At the r²SCAN with spin–orbit coupling level, Pd2Ga [Pnma] (r2SCAN structure, axes b < a < c) shows a (ρ₀λ)_a, constant mean free path of 21.4 ×10⁻¹⁶ Ω m², a resistivity–mean free path product for transport along b, constant-λ approximation of 11.3 ×10⁻¹⁶ Ω m², a resistivity–mean free path product for transport along c, constant-λ approximation of 10.7 ×10⁻¹⁶ Ω m² and a ρλ product (constant mean free path, from the direction-averaged conductivity) of 13.1 ×10⁻¹⁶ Ω m². At the PBEsol level, intermetallic PtCd [P4/mmm] (r2SCAN-optimized geometry) shows a (ρ₀λ)_a, constant mean free path of 12.8 ×10⁻¹⁶ Ω m², a resistivity–mean free path product for transport along c, constant-λ approximation of 9.12 ×10⁻¹⁶ Ω m² and a ρλ product (constant mean free path, from the direction-averaged conductivity) of 11.3 ×10⁻¹⁶ Ω m². According to PBEsol, scandium nickel carbide (ScNiC2) [P4/nmm] (r2SCAN-optimized geometry) has a (ρ₀λ)_a, constant mean free path of 13.2 ×10⁻¹⁶ Ω m², a resistivity–mean free path product for transport along c, constant-λ approximation of 11.5 ×10⁻¹⁶ Ω m² and a ρλ product (constant mean free path, from the direction-averaged conductivity) of 12.6 ×10⁻¹⁶ Ω m². According to r2SCAN, intermetallic SrBi3 [Pm-3m] (r2SCAN-optimized geometry) (remark: without dispersion, so weakly bound layers or chains may lie too far apart) has a ρ₀λ product (constant mean free path approximation) of 13.0 ×10⁻¹⁶ Ω m². At the r²SCAN with spin–orbit coupling level, half-Heusler MgAuSn [F-43m] (remark: not checked against measurements) shows a ρ₀λ product (constant mean free path approximation) of 12.6 ×10⁻¹⁶ Ω m². At the r²SCAN with spin–orbit coupling level, intermetallic ZrPtAl [P-62c] (r2SCAN-optimized geometry) shows a (ρ₀λ)_a, constant mean free path of 60.4 ×10⁻¹⁶ Ω m², a resistivity–mean free path product for transport along c, constant-λ approximation of 19.2 ×10⁻¹⁶ Ω m² and a ρλ product (constant mean free path, from the direction-averaged conductivity) of 35.3 ×10⁻¹⁶ Ω m². According to r²SCAN with spin–orbit coupling, intermetallic Y3Ni6Al2 [Im-3m] (r2SCAN-optimized geometry) has a ρ₀λ product (constant mean free path approximation) of 27.0 ×10⁻¹⁶ Ω m². At the PBEsol level, Cd3In [Pm-3m] (remark: not checked against measurements; the lattice has imaginary phonons at 295 K in one or more functionals) shows a ρ₀λ product (constant mean free path approximation) of 8.35 ×10⁻¹⁶ Ω m². At the TASK level, half-Heusler MgNiBi (remark: not checked against measurements) shows a ρ₀λ product (constant mean free path approximation) of 11.2 ×10⁻¹⁶ Ω m². At the r2SCAN level, intermetallic Li2AuGa [F-43m] (r2SCAN-optimized geometry) shows a ρ₀λ product (constant mean free path approximation) of 8.97 ×10⁻¹⁶ Ω m². At the LAK level, intermetallic CaHg3 [P6_3/mmc] (r2SCAN-optimized geometry) shows a (ρ₀λ)_a, constant mean free path of 13.1 ×10⁻¹⁶ Ω m², a resistivity–mean free path product for transport along c, constant-λ approximation of 10.6 ×10⁻¹⁶ Ω m² and a ρλ product (constant mean free path, from the direction-averaged conductivity) of 12.1 ×10⁻¹⁶ Ω m². According to r²SCAN with spin–orbit coupling, intermetallic LaMgGa [P-62m] (r2SCAN-optimized geometry) has a (ρ₀λ)_a, constant mean free path of 192 ×10⁻¹⁶ Ω m², a resistivity–mean free path product for transport along c, constant-λ approximation of 90.0 ×10⁻¹⁶ Ω m² and a ρλ product (constant mean free path, from the direction-averaged conductivity) of 139 ×10⁻¹⁶ Ω m². At the LAK level, alpha-ZrSi [Pnma] (r²SCAN geometry, b < c < a setting) shows a (ρ₀λ)_a, constant mean free path of 31.3 ×10⁻¹⁶ Ω m², a resistivity–mean free path product for transport along b, constant-λ approximation of 30.2 ×10⁻¹⁶ Ω m², a resistivity–mean free path product for transport along c, constant-λ approximation of 33.0 ×10⁻¹⁶ Ω m² and a ρλ product (constant mean free path, from the direction-averaged conductivity) of 31.5 ×10⁻¹⁶ Ω m². At the LAK level, tantalum cobalt boride (TaCoB2) [Pnma] (r2SCAN cell and atomic positions, with c > a > b) shows a (ρ₀λ)_a, constant mean free path of 38.7 ×10⁻¹⁶ Ω m², a resistivity–mean free path product for transport along b, constant-λ approximation of 28.9 ×10⁻¹⁶ Ω m², a resistivity–mean free path product for transport along c, constant-λ approximation of 27.0 ×10⁻¹⁶ Ω m² and a ρλ product (constant mean free path, from the direction-averaged conductivity) of 30.8 ×10⁻¹⁶ Ω m². According to HSE06, intermetallic Zr5Pb3 [P6_3/mcm] (r2SCAN-optimized geometry) has a (ρ₀λ)_a, constant mean free path of 36.8 ×10⁻¹⁶ Ω m², a resistivity–mean free path product for transport along c, constant-λ approximation of 21.6 ×10⁻¹⁶ Ω m² and a ρλ product (constant mean free path, from the direction-averaged conductivity) of 29.8 ×10⁻¹⁶ Ω m². According to PBEsol, A15 Mo3Al (r2SCAN-optimized geometry) has a ρ₀λ product (constant mean free path approximation) of 14.6 ×10⁻¹⁶ Ω m². At the r²SCAN with spin–orbit coupling level, MgCu4In [F-43m] (remark: not checked against measurements) shows a ρ₀λ product (constant mean free path approximation) of 8.66 ×10⁻¹⁶ Ω m². According to TASK, intermetallic Ca2MgPd2 [Immm] (remark: not checked against measurements) has a (ρ₀λ)_a, constant mean free path of 12.7 ×10⁻¹⁶ Ω m², a resistivity–mean free path product for transport along b, constant-λ approximation of 13.2 ×10⁻¹⁶ Ω m², a resistivity–mean free path product for transport along c, constant-λ approximation of 17.6 ×10⁻¹⁶ Ω m² and a direction-averaged ρ₀λ product (constant mean free path approximation) of 14.2 ×10⁻¹⁶ Ω m². According to r²SCAN with spin–orbit coupling, strontium copper phosphide (SrCuP) [P6_3/mmc] (r2SCAN-optimized geometry) (remark: its Fermi surface is small, so slight doping could change this greatly; it has a gap, or nearly one, in some functional, so may be no metal) has a (ρ₀λ)_a, constant mean free path of 263 ×10⁻¹⁶ Ω m², a resistivity–mean free path product for transport along c, constant-λ approximation of 878 ×10⁻¹⁶ Ω m² and a ρλ product (constant mean free path, from the direction-averaged conductivity) of 343 ×10⁻¹⁶ Ω m². According to LAK, intermetallic LaAu2 [P6/mmm] (r2SCAN-optimized geometry) (remark: the lattice has imaginary phonons at 295 K in one or more functionals) has a (ρ₀λ)_a, constant mean free path of 10.8 ×10⁻¹⁶ Ω m², a resistivity–mean free path product for transport along c, constant-λ approximation of 15.7 ×10⁻¹⁶ Ω m² and a ρλ product (constant mean free path, from the direction-averaged conductivity) of 12.0 ×10⁻¹⁶ Ω m². According to HSE06, zirconium copper germanide (Zr2CuGe4) [Cmcm] (r2SCAN cell and atomic positions, with b > a > c) has a (ρ₀λ)_a, constant mean free path of 17.2 ×10⁻¹⁶ Ω m², a resistivity–mean free path product for transport along b, constant-λ approximation of 49.4 ×10⁻¹⁶ Ω m², a resistivity–mean free path product for transport along c, constant-λ approximation of 19.5 ×10⁻¹⁶ Ω m² and a ρλ product (constant mean free path, from the direction-averaged conductivity) of 23.1 ×10⁻¹⁶ Ω m². At the LAK level, PdAsS [P2_13] (r2SCAN-optimized geometry) shows a ρ₀λ product (constant mean free path approximation) of 24.5 ×10⁻¹⁶ Ω m². According to PBEsol, NaTl-type LiZn [Fd-3m] (r2SCAN-optimized geometry) has a ρ₀λ product (constant mean free path approximation) of 8.49 ×10⁻¹⁶ Ω m². According to r2SCAN, scandium arsenide (Sc3As2) [Pnma] (r2SCAN cell and atomic positions, with c > a > b) has a (ρ₀λ)_a, constant mean free path of 74.5 ×10⁻¹⁶ Ω m², a resistivity–mean free path product for transport along b, constant-λ approximation of 17.1 ×10⁻¹⁶ Ω m², a resistivity–mean free path product for transport along c, constant-λ approximation of 57.2 ×10⁻¹⁶ Ω m² and a ρλ product (constant mean free path, from the direction-averaged conductivity) of 33.5 ×10⁻¹⁶ Ω m². According to r2SCAN, intermetallic Rh3Ga5 [P-1] (structure optimized with r2SCAN, axes chosen so that c > b > a) has a ρλ product (constant mean free path, from the direction-averaged conductivity) of 46.4 ×10⁻¹⁶ Ω m². According to r2SCAN, intermetallic LuAuAl [P-62m] (r2SCAN-optimized geometry) has a (ρ₀λ)_a, constant mean free path of 22.0 ×10⁻¹⁶ Ω m², a resistivity–mean free path product for transport along c, constant-λ approximation of 10.8 ×10⁻¹⁶ Ω m² and a ρλ product (constant mean free path, from the direction-averaged conductivity) of 16.3 ×10⁻¹⁶ Ω m². According to LAK, AuCu3-type YIn3 [Pm-3m] (remark: not checked against measurements) has a ρ₀λ product (constant mean free path approximation) of 11.7 ×10⁻¹⁶ Ω m². At the HSE06 level, D022 Al3Ti (D0₂₂ phase) (remark: not checked against measurements) shows a (ρ₀λ)_a, constant mean free path of 14.1 ×10⁻¹⁶ Ω m², a resistivity–mean free path product for transport along c, constant-λ approximation of 15.2 ×10⁻¹⁶ Ω m² and a direction-averaged ρ₀λ product (constant mean free path approximation) of 14.4 ×10⁻¹⁶ Ω m². According to RPBE, AlB2-type VB2 (remark: not checked against measurements) has a (ρ₀λ)_a, constant mean free path of 7.90 ×10⁻¹⁶ Ω m², a resistivity–mean free path product for transport along c, constant-λ approximation of 6.32 ×10⁻¹⁶ Ω m² and a direction-averaged ρ₀λ product (constant mean free path approximation) of 7.29 ×10⁻¹⁶ Ω m². At the r2SCAN level, Hf2PdH2 [I4/mmm] (r2SCAN structure) shows a (ρ₀λ)_a, constant mean free path of 8.34 ×10⁻¹⁶ Ω m², a resistivity–mean free path product for transport along c, constant-λ approximation of 8.62 ×10⁻¹⁶ Ω m² and a ρλ product (constant mean free path, from the direction-averaged conductivity) of 8.43 ×10⁻¹⁶ Ω m². According to HSE06, lanthanum palladium germanide (La3Pd4Ge4) [Immm] (structure optimized with r2SCAN, axes chosen so that c > b > a) has a (ρ₀λ)_a, constant mean free path of 11.8 ×10⁻¹⁶ Ω m², a resistivity–mean free path product for transport along b, constant-λ approximation of 18.2 ×10⁻¹⁶ Ω m², a resistivity–mean free path product for transport along c, constant-λ approximation of 34.9 ×10⁻¹⁶ Ω m² and a ρλ product (constant mean free path, from the direction-averaged conductivity) of 17.8 ×10⁻¹⁶ Ω m². According to r²SCAN with spin–orbit coupling, intermetallic Pt7Cu [Fm-3m] (r2SCAN-optimized geometry) has a ρ₀λ product (constant mean free path approximation) of 5.89 ×10⁻¹⁶ Ω m².